1. tetragonal P4mm PbZr<sub>0.5</sub>Ti<sub>0.5</sub>O<sub>3</sub>(001) slab between two TiN(001) contacts held at the same potential, 17 cation planes thick, ending in (Zr,Ti)O2, ordered alloy, rock-salt TiN strained to fit the film, abrupt single-domain model, at the interface that the polarization points away from: r2SCAN+rVV10 (remark: not checked against measurements; the electrode is strained by up to 5.5%) O(film)–Ti(electrode) contacts per unit interface area 12.6 per nm², shortest contact distance between film O and electrode Ti atoms 2.02 Å, average O–Ti contact length (O in the film, Ti in the electrode) 2.02 Å, Zr(film)–N(electrode) contacts per unit interface area 3.1 per nm², shortest contact distance between film Zr and electrode N atoms 2.33 Å, average Zr–N contact length (Zr in the film, N in the electrode) 2.33 Å